Formula, Space group, Case, Method, Remark, Result
cleavage of the B–O bond in the borosilicate glass model cluster B(OH)2-OSi(OH)3 by aqueous H3PO4, -, "no further explicit waters, etchant at 1 mol/L, associative path", DLPNO-CCSD(T)/CBS//B3LYP-D4 plus ωB97M-V/SMD solvation, this method missed its lab check, "Gibbs energy barrier at 25 °C (largest rise from the reactants or any minimum reached first) 58.9 kJ/mol; log10 of the Eyring rate per bond in s⁻¹ (25 °C, 1 mol/L of etchant) 2.5"
"Si(100)-(2×1) slab fully Cl-capped at the dimers, one Cl per dimer atom", -, "etch step (*Ge)(*Si)(*SiCl)SiCl + Cl(g) → (*Ge)(*SiCl)SiCl2 + *Si• (Cl• breaking the Si-Si back bond; Ge in place of one of the site's Si neighbours), lateral cell area of 1.18 nm²", r2SCAN+rVV10, not checked against measurements; without the halogen atom's spin-orbit coupling, adsorption energy before reaction (negative if bound) -0.28 eV; reaction energy (from the separated reactants to the product) -1.46 eV
the gas-phase dissociative ionization e⁻ + InH(NMe2)2 → InH(NMe2) + NMe2⁺ (rearranged) + 2 e⁻, -, -, CCSD(T)//ωB97X-D3(BJ), not checked against measurements, thermochemical threshold energy at 0 K 8.32 eV
2H-AlN, -, "Ti_Al-O_N pair, charge +1, spin 1/2, about Cs symmetry, nucleus: Al with 4 N at 1.87 to 1.90 Å, 3.16 Å from the atom with the most spin, mean of 2 alike", PBEsol on HSE06 geometries, -, quadrupole coupling eQVzz/h of ²⁷Al -2.18 MHz; net spin on the atom (in its Voronoi cell) 0.005 electrons
"H-covered Ge(001)-2×1, with its top layer of Si", -, "band of the rock of SiH2 bonded to two Ge (2 modes per cell) at the reacting site before the step H* + H* → H2(g) (with both atoms from the first of two neighbouring top atoms that aren't dimerised (SiH-H and SiH-H); each site atom also has an outer H), lateral cell size 2.6 nm²", r2SCAN+rVV10, not checked against measurements, "infrared intensity (per cell, field normal to the surface) 0.0 km/mol"
"gas-phase ligand exchange Pt(CH3)2(1,5-cyclooctadiene) + BCl3 → Pt(CH3)(1,5-cyclooctadiene)Cl + BCl2CH3", -, "cod: 1,5-cyclooctadiene", PBE0-D3(BJ)//ωB97X-D3(BJ), not checked against measurements, reaction enthalpy at 298 K -63.3 kJ/mol
β-Si3N4(0001) with a NH2 coverage of 6.0 nm⁻² and a NH coverage of 6.0 nm⁻², -, "etch step (*N)2(*NH)SiF + HF(g) + H2O(g) → (*N)(*NH)SiF2 + *NH + H2O(g) (HF breaking the Si-N back bond (to *N), with H2O as the proton's relay), lateral cell area of 1.50 nm²", RPBE//r2SCAN+rVV10, not checked against measurements, "co-adsorption energy of both molecules before reaction (negative if bound) -0.60 eV; reaction energy (from the separated reactants to the separated products) 0.87 eV; reaction energy (from the separated reactants to the separated products, at the best site found) 0.13 eV; reaction energy (from the separated reactants to the adsorbed products, before desorption) 0.69 eV"
*CH3CCH → *CH2CCH + *H on the Co/Si-terminated CoSi2(110) facet, -, -, RPBE//rev-vdW-DF2, not checked against measurements, reaction energy (each species adsorbed separately) 0.72 eV
zincblende GaAs, F-43m, "Na_Ga, charge -1, spin 1/2, about C3v symmetry, nucleus: Ga with 4 As at 2.44 to 2.46 Å, 2.44 Å from the atom with the most spin, mean of 3 alike", HSE06 hybrid DFT, -, net spin on the atom (in its Voronoi cell) -0.001 electrons; net s spin on the atom (in its PAW sphere) -0.004 electrons; net p spin on the atom (in its PAW sphere) -0.011 electrons; net d spin on the atom (in its PAW sphere) 0.010 electrons
alpha-Al2O3, R-3c, "Co_Al, charge -2, spin 1, about C3 symmetry, nucleus: Al with 6 O at 1.90 to 1.93 Å, 2.6 Å from the atom with the most spin", DD-PBE0 on HSE06 geometries, -, quadrupole coupling eQVzz/h of ²⁷Al 1.22 MHz; net spin on the atom (in its Voronoi cell) -0.003 electrons
WOCl4·py(g) → WOCl3·py(g) + Cl(g), -, py: pyridine, r2SCAN-D4//ωB97X-D3(BJ), not checked against measurements, bond dissociation energy at 0 K 2.61 eV
perovskite BaTiO3 with 1 La for Ba and 1 Na for Ba in 8 formula units, -, "lowest arrangement found, stress-free, space group Cm, pseudocubic axes a ≤ b ≤ c", DFT (PBEsol), the same calculation in PBEsol on the r2SCAN+rVV10 structure missed its lab check, optical permittivity along a 6.19; optical permittivity along b 6.09; optical permittivity along c 6.09